DFT results

WC predicts that Hg substituting for Au in CsAuZnTe2 (space group Cmme) (25% Hg) has a theoretical largest Eg near the Fermi energy of 0.820 eV and a theoretical energy gap between occupied and unoccupied states of 0.000 eV.

hybrid DFT (HSE06) predicts that ordered Ga0.6Al0.4P0.8Sb0.2 (space group Cm) has a theoretical largest Eg near the Fermi energy of 1.421 eV and a theoretical energy gap between occupied and unoccupied states of 1.421 eV.

hybrid DFT (HSE06) predicts that an Al-on-Pb substitution (site 1 of 2) in Pb3SnSe4 (space group Cmmm) (1-in-12 replacement) has a theoretical largest Eg near the Fermi energy of 0.659 eV and a theoretical energy gap between occupied and unoccupied states of 0.000 eV.

CAM-B3LYP predicts that AuInCr4S8 (space group F-43m) has a theoretical largest Eg near the Fermi energy of 3.721 eV, a theoretical energy gap between occupied and unoccupied states of 3.721 eV and a largest atomic spin magnetic moment of 3.038 μB.